Task: estimate the DFT (r2SCAN) result for hcp Ru(0001) after random deposition of 7.9 N atoms per nm² and a subsequent anneal (mean of 2 samples, 101 Å² surface cell).
Answer: mean Ru-N bond length between added atoms and the substrate 1.92 Å

Q: What does rev-vdW-DF2//r2SCAN+rVV10 give for the reaction (O)2Hf(NEtMe)2* + H2O → (O)2Hf(NEtMe)(OH)* + HNEtMe (co-reactant's ligand exchange; following O-H* + Hf(NEtMe)4 → O-Hf(NEtMe)3* + HNEtMe and then O-H* + O-Hf(NEtMe)3* → (O)2Hf(NEtMe)2* + HNEtMe; the grafted Hf is bonded to two O of the surface) on amorphous SiO2 with 4.1 OH per nm² (1.45 nm² cell) (remark: r2SCAN+rVV10 missed its lab check on barriers; one patch of a glass that a learned potential made; the reference surface relaxed to a lower form)?
A: The activation barrier (from the adsorbed state) is 0.18 eV, the transition-state energy (relative to the separated reactants) is -0.56 eV, the reverse barrier (from the adsorbed products) is 0.70 eV and the overall barrier (largest rise from any state to a later one, desorption included) is 1.01 eV.